Simulation summary

[HSE06 on r²SCAN geometries] amorphous In-Ga-Zn-O (In:Ga:Zn = 3:1:2), Ga atom (bonded to 4 O; to 5 O without the defect; 1.84 Å from the defect) at an O vacancy (charge 0; the missing O was bonded to 3 In and 1 Ga; nearest metals In at 1.5 Å, Ga at 1.8 Å, In at 2.3 Å, In at 2.4 Å and Zn at 3.0 Å) (remark: such values missed their lab check; a learned potential made the glass; it may ionize in a larger cell; the sign means little, as η is near 1): ⁷¹Ga C_Q = -13.6 MHz
[PBEsol] hydroxylated α-Al2O3(0001) (15.3 bridging OH/nm²), band of the antisymmetric Al-O stretch of O bonded to three Al (one mode per cell) at the reacting site after the step O-SiMe3* + Al2Me6 → O-Al2Me5* + SiMe4 (earlier: SiMe3(NMe2) binds at O-H and loses NMe2 as HNMe2), simulation cell of 1.4 nm² (remark: not checked against measurements; the product may have lower forms; rough, from few k-points): in-plane infrared intensity I_x + I_y per cell = 320 km/mol
[r²SCAN with half a core hole] amorphous InGaZnO4 (cooled at 270 K/ps), O atom (neighbours Ga at 1.88 Å (which has 5 O), In at 2.01 Å (5 O), In at 2.09 Å (6 O)), defect-free, quenched sample 8, rearranged to a lower form, 1 eV broadening, energy scale calibrated to ZnO's measured peak (remark: not checked against measurements; a learned potential made the glass): O K-edge absorption intensity at the top of peak 1 of 5 (as a cross section) = 0.63 Mb, maximum cross-section σ_max of O K-edge absorption peak 2 of 5 = 0.83 Mb, O K-edge absorption cross section at the 3rd of 5 peaks = 0.94 Mb, O K-edge XAS peak cross-section (peak 4 of 5) = 0.88 Mb, O K-edge XAS peak cross-section (peak 5 of 5) = 0.51 Mb
[rev-vdW-DF2] reaction Zr(CH3)(Cp)* → Zr(Cp)* + CH3* on Al-terminated D023-ZrAl3(110): r(Zr···C) of the scissile bond in the transition structure = 3.48 Å, ν‡ (magnitude of the imaginary frequency, fixed slab) = 80 cm-1, Bader charge on the adsorbate in the transition state (net) = -0.02 e, ZPE correction to E_a,fwd = -0.02 eV
[transition-state theory on r²SCAN+rVV10 with PBEsol's prefactor] a single Cu adatom on Ru(0001) with Ge in a quarter of its top layer (remark: not checked against measurements; the slab's magnetism may be an artefact; the added element's arrangement is assumed): adatom hop rate per path along the easy diffusion direction at 25 °C = 7.3e+06 s⁻¹, adatom hop rate per path along the easy diffusion direction at 100 °C = 8.7e+07 s⁻¹
[ωB97M-V//ωB97X-D3(BJ)] gas-phase abstraction reaction of Cl atoms with SiH(CH3)3 to give SiH(CH2)(CH3)2 and HCl: transmission coefficient κ (Eckart tunneling, highest TS, 100 °C) = 1, transmission coefficient κ (Eckart tunneling, highest TS, 200 °C) = 1, transmission coefficient κ (Eckart tunneling, highest TS, 300 °C) = 1, transmission coefficient κ (Eckart tunneling, highest TS, 400 °C) = 1
[rev-vdW-DF2] SiH3N(CH3)2(ad) → N(CH3)2(ad) + SiH3(ad) on RhSi(011) (MnP prototype, axis lengths b < a < c, Si-terminated) with Si precoverage 12.6 nm⁻², A = 1.58 nm² (remark: this method missed its lab check on clean surfaces' barriers; the surface itself rearranges; the search may have missed a lower arrangement of the layer; DFT didn't follow the whole path; it binds differently on the clean surface): ΔE_TS relative to the clean surface (gas-phase reference for both) = 0.68 eV
[LAK on r²SCAN geometries] amorphous In-Zn oxide (In:Zn = 2:1), O atom (bonded to 4 Zn; 2.75 Å from the defect) at interstitial H (charge +1; as a hydroxyl; nearest metals Zn at 2.4 Å, Zn at 2.5 Å, Zn at 2.5 Å, In at 2.8 Å and Zn at 2.9 Å) (remark: such values missed their lab check; a learned potential made the glass): NQCC C_Q for ¹⁷O = -1.29 MHz